Calculations on AlInP$_{2}$(100) [zincblende (110)] on a Sr$_{2}$In$_{2}$O$_{5}$(100) substrate with r²SCAN+rVV10 yield a smallest cross-interface atomic separation of 1.65 Å.